First-principles data

## cation–anion codoped Pca2₁ ZrO2 (Al on 6.25% of cation sites, H on 3.12% of anion sites), stress-free, one quasi-random Zr30Al2O62H2 cell, uniform polarization reversal with the polar and spacer layers swapping roles
r2SCAN+rVV10 results
mean travel of the anions relative to the cations: 0.491 Å
effective charge of an anion over its travel: -1.95 e

## reaction Si(GeH3)(OH)2-GeH3 + HF + HCl (aq, Si-Ge cleavage, SiGe cluster model), 3 further explicit waters, etchant at 1 mol/L, its parts already together, associative path
ωB97M-V/C-PCM//B3LYP-D4 results
remark: this method missed its lab check
Gibbs energy of the first transition state relative to the separated reactants (Si-F forms and H transfer, 25 °C): 52.6 kJ/mol
Gibbs energy of the first intermediate relative to the separated reactants (adduct, 25 °C): 18.3 kJ/mol
Gibbs energy of the second intermediate relative to the separated reactants (adduct, 25 °C): 66.2 kJ/mol
Gibbs energy of the third transition state relative to the separated reactants (Si-Ge breaks, 25 °C): 85.7 kJ/mol
Gibbs energy of the third intermediate relative to the separated reactants (with the bond broken and a new group on the center, 25 °C): 68.9 kJ/mol